| crystal | space group | method | result |
|---|---|---|---|
| tetragonal HfZrSiGeO8 | I-4m2, #119 | r2SCAN meta-GGA | volumetric mass density 6.112 g/cm^3; mean NN distance 1.756 Å; a-axis lattice constant 6.652 Å; c-axis length 6.120 Å; mean Ge–neighbor distance (4 nearest neighbors) 1.733 Å; mean Si–neighbor distance (4 nearest neighbors) 1.632 Å |
| tetragonal Li2AlF5 | P4/mmm, #123 | HSE06 hybrid DFT | volumetric mass density 2.271 g/cm^3; mean NN distance 1.972 Å; a-axis lattice constant 5.319 Å; c-axis length 3.511 Å; mean Li-site bond distance (CN = 10) 2.592 Å |
| orthorhombic Zn3STe2 | C222, #21 | r2SCAN meta-GGA | volumetric mass density 5.797 g/cm^3; mean NN distance 2.549 Å; a-axis lattice constant 4.225 Å; unit-cell parameter b 7.014 Å; c-axis length 9.346 Å; average first-shell bond length around the Zn site 2.549 Å |
| tetragonal Cs2Na2SeTe | P4mm, #99 | r2SCAN meta-GGA | volumetric mass density 3.864 g/cm^3; mean NN distance 3.274 Å; a-axis lattice constant 5.152 Å; c-axis length 8.394 Å; average first-shell bond length around the Cs site 3.976 Å |